First-principles data

Compound	System	Theory	Remark	Interlayer shear mode of rigid layers [cm-1]	Interlayer breathing mode of rigid layers [cm-1]
bilayer of SnSSe (S-Sn-Se from the bottom) on SnSSe (Se-Sn-S from the bottom) in AcB AcB stacking	stacking listed bottom to top, anions in uppercase	rev-vdW-DF2	not checked against measurements	21.7	28.7